Calculated properties

compound  symmetry  case  functional  remark  formation energy per atom [eV/atom]
titanium vanadium nitride (TiV2N)  P4/nmm, #129  -  PET-MAD-S 1.6 (machine-learned potential)  -  -1.0
SiTe  Cmc21  sheet, 1 layer  rVV10  -  0.1
Ti2Ni3Si4  Cmce  -  PET-OMat-S (machine-learned potential)  -  -0.7
Rb8SiGeO8  P1  -  MACE-MPA-0 (machine-learned potential)  -  -1.9
Mn-Co-Pd-Ni compound MnCoPd2Ni8  P-1, #2  -  HSE  doubtful: it includes the strain energy of another functional's geometry  -0.2
lanthanum indium germanide (La2InGe2)  P4/mbm, #127  -  GGA-PBEsol  -  -0.8
titanium iridium cobalt germanide (TiIrCoGe)  I-4m2, #119  -  mBEEF  doubtful: it includes the strain energy of another functional's geometry  -0.6
scandium aluminum oxide (Sc3AlO6)  Cmc2_1, #36  -  HSE  -  -3.5
Cd4ZnS5  I-4  -  PBEsol+D3(BJ)  -  -0.7
VGeO4  I4_1md, #109  -  LAK  doubtful: it includes the strain energy of another functional's geometry  -2.3
Hf-Ti-Rh-In compound HfTi5Rh8In2  P2/m, #10  -  HSE  doubtful: it includes the strain energy of another functional's geometry  -0.9
La-Ir compound LaIr  P6_3/mmc, #194  -  HSE  doubtful: it includes the strain energy of another functional's geometry  -0.8